{"compound": "AgCl4F", "space_group": "C2/c", "method": "r2SCAN+rVV10", "mean net atomic charge of Ag from Bader analysis [e]": 0.73, "mean net atomic charge of Cl from Bader analysis [e]": -0.02, "mean net atomic charge of F from Bader analysis [e]": -0.64}
{"compound": "MgHfGa6", "space_group": "P4/mmm", "method": "DFT-r2SCAN", "width of the hyperbolic region [eV]": 0.00, "mean imaginary dielectric constant ε₂ due to interband transitions at wavelengths of 800 to 2500 nm": 79}
{"compound": "LiAg2CuCl4", "space_group": "Pmn2_1", "method": "r2SCAN shifted to the HSE06 gap", "E_onset (direct absorption, α = 1/μm) [eV]": 2.85, "calculated optical absorption onset relative to Eg [eV]": 0.06, "E_onset (direct absorption, α = 10/μm) [eV]": 5.00, "direct-transition absorption coefficient α(589 nm) [per μm]": 0.00, "ideal solar conversion efficiency of a 0.5 micron thick PV cell without phonon-assisted absorption [%]": 6.1}
{"compound": "Zr6SiTe2", "space_group": "P-62m", "method": "DFT-r2SCAN", "Re(ε) at 633 nm": -5.2, "imaginary permittivity ε″ at 633 nm": 32}
{"compound": "CoIrO4", "space_group": "Cmmm", "method": "r2SCAN+U", "magnitude of the Co spin magnetic moment with spin-orbit coupling [Bohr magnetons]": 2.47, "magnitude of the Ir spin magnetic moment with spin-orbit coupling [Bohr magnetons]": 0.30, "net μ_spin (SOC) [μB per formula unit]": 2.06}
{"compound": "TiIn3", "space_group": "I4/mmm", "method": "DFT-r2SCAN", "E_form [eV atom⁻¹]": -0.13}
{"compound": "Sr2Ca5Ni2", "space_group": "Cmce", "method": "DFT-r2SCAN", "net magnetization [μ_B/atom]": 0.00}
{"compound": "YSbS3", "space_group": "P21/m", "method": "r2SCAN+rVV10", "energy separation ΔE to the next valence band [eV]": 0.40}
{"compound": "Eu2GaI", "space_group": "P2_1/m", "method": "r2SCAN+rVV10", "number of 4p electrons per gallium atom in filled states": 2.2, "barycentre of the filled part of the Ga 4p band referenced to the Fermi energy [eV]": -1.63, "number of 5p electrons per iodine atom in filled states": 5.1, "barycentre of the filled part of the I 5p band referenced to the Fermi energy [eV]": -5.16}
{"compound": "BaMg3Au2", "space_group": "P6/mmm", "method": "DFT-r2SCAN", "electronic density of states at the Fermi level N(EF) [per eV per atom]": 0.47}
{"compound": "TaV2Mo3", "space_group": "P4/mmm", "method": "DFT-r2SCAN", "density of states at the Fermi energy including spin-orbit interaction [per eV per atom]": 0.65}
{"compound": "Y5BiTe4", "space_group": "I4/mmm", "method": "r2SCAN+rVV10", "V/N [Å^3/atom]": 29.4}